DFT results

crystal & space group & method & remark & formation energy [eV/atom] & experiment \\
\hline
LaAgSTe & P21/c & GGA-PBE & - & -1.27 & - \\
W$_{2}$TiSnS$_{8}$ & P$\bar{6}$m2, no. 187 & rev-vdW-DF2 & - & -0.80 & - \\
GeSi4C4Sn & P3m1 & r²SCAN & doubtful: it includes the strain energy of another functional's geometry & 0.26 & - \\
LaPtSb & P-6m2 & PET-MAD-S 1.6 (machine-learned potential) & - & -1.30 & - \\
Na$_{2}$VGe$_{3}$O$_{9}$ & P6$_{3}$/m, no. 176 & PBE+U & - & -2.16 & - \\
Hg3SSeTe & Imm2 & GGA-PBE & doubtful & -0.04 & - \\
ordered Na$_{0.5}$Li$_{0.5}$Ti$_{2}$O$_{4}$ & F$\bar{4}$3m, no. 216 & RPBE & doubtful: it includes the strain energy of another functional's geometry & -2.73 & - \\
calcium copper ruthenate & Im$\bar{3}$, no. 204 & SevenNet-l3i5 (machine-learned potential) & - & -1.05 & - \\
B$_{2}$NP & C2/m, no. 12 & PET-OMat-S (machine-learned potential) & doubtful: it includes the strain energy of another functional's geometry & -0.26 & - \\
ordered Sn$_{0.25}$Ge$_{0.25}$Si$_{0.5}$O$_{2}$ & P2/m, no. 10 & GGA-PBEsol & doubtful: it includes the strain energy of another functional's geometry & -2.15 & - \\
CoFe & Fd-3m & RPBE & doubtful: it includes the strain energy of another functional's geometry & 0.13 & - \\
ordered Sn$_{0.6}$Ge$_{0.4}$ & R$\bar{3}$m, no. 166 & PET-OMat-S (machine-learned potential) & doubtful: it includes the strain energy of another functional's geometry & 0.21 & - \\
ordered Ta$_{0.5}$Nb$_{0.5}$C & R$\bar{3}$m, no. 166 & WC & doubtful: it includes the strain energy of another functional's geometry & -0.65 & - \\
ThZr$_{2}$O$_{6}$ & P$\bar{3}$1m, no. 162 & GGA-PBEsol & - & -3.53 & - \\
Pb$_{3}$ZrPtO$_{7}$ & I4mm, no. 107 & r²SCAN & doubtful: it includes the strain energy of another functional's geometry & -1.63 & - \\
magnesium germanium phosphide & Pna2$_{1}$, no. 33 & GGA-PBE & - & -0.33 & - \\
Si$_{2}$CN & R$\bar{3}$m, no. 166 & optB88-vdW & doubtful: it includes the strain energy of another functional's geometry & 0.32 & - \\
Sr$_{2}$ZrNbO$_{6}$ & P4/mmm, no. 123 & r²SCAN+rVV10 & - & -3.36 & - \\
cubic potassium hexachlororhenate(IV) & - & GGA-PBEsol & - & -1.31 & formation enthalpy -1312 kJ/mol (cubic, 298 K) \\
stannic oxide & P6$_{2}$22, no. 180 & PBE+D3 & doubtful: it includes the strain energy of another functional's geometry & -1.27 & SnO2 (tetragonal, P42/mnm): formation enthalpy -2.006 eV/atom (298 K) \\
KScTi2O6 & Amm2 & r²SCAN & doubtful: it includes the strain energy of another functional's geometry & -3.18 & - \\
Ga$_{2}$MnSi & Fm$\bar{3}$m, no. 225 & GGA-PBE & not the ground state & 0.36 & - \\
LuTaCl$_{8}$ & P2, no. 3 & PW91 & doubtful: it includes the strain energy of another functional's geometry & -1.70 & - \\
Mn2FePt3 & Pmmm & GGA-PBEsol & not the ground state; doubtful & -0.21 & - \\